A Sb substitutional on Si in Pd$_{4}$Zr$_{3}$Ge$_{2}$Si$_{2}$ in #12 (sublattice concentration 1/6) was studied in DFT-PBEsol, where its density of states within about 0.4 eV of the Fermi level equals 0.393 states/eV per atom. Within DFT-r2SCAN, a neutral Ta-on-W antisite (site 2 of 2) in W$_{4}$TaN$_{5}$ in #187 (simulation box of 40 atoms) is found to have a density of states within about 0.4 eV of the Fermi level of 0.417 states/eV per atom. A Ta substitutional on Nb in MoW$_{4}$Nb in #38 (sublattice concentration 1/6) was studied in SOGGA11, where its density of states within about 0.4 eV of the Fermi level equals 0.447 states/eV per atom. Within DFT-PBEsol, a neutral Cr interstitial in Cr2Ta2C3 in P-1 (35-atom cell) (remark: doubtful: it relaxed to a cell whose proportions differ from the given one's by over 8%) is found to have a density of states within about 0.4 eV of the Fermi level of 0.525 states/eV per atom.